compound & system & theory & remark & log10[k(100 °C)/s⁻¹], starting from the adsorbed state & log10[k(200 °C)/s⁻¹], starting from the adsorbed state & log10[k(300 °C)/s⁻¹], starting from the adsorbed state & log10[k(400 °C)/s⁻¹], starting from the adsorbed state \\
\hline
hydroxylated wurtzite ZnO(0001) (5.6 bridging OH nm⁻²) & reaction OH* + N2H4 → NHNH2* + H2O (surface group's replacement), 1.08 nm² cell & transition-state theory on RPBE//r2SCAN+rVV10 & not checked against measurements; a more strongly bound state lies off this path; the polar slab has an unscreened field; the product isn't quite the equation's; the products lie above the transition state & 11.2 & 11.5 & 11.6 & 11.7 \\